Within HISS, a Ge vacancy near the interface of SiO2 on Si0.5Ge0.5(001) strained to Si (3.7 Å into the Si0.5Ge0.5 from interface 1, at a site bonded to 1 Ge + 3 Si) (remark: one site in one model; one charge is only metastable; the same calculation in HSE06 missed its lab check) is found to have an E_t − E_v (-1/-2), Si₀.₅Ge₀.₅ of 1.05 eV.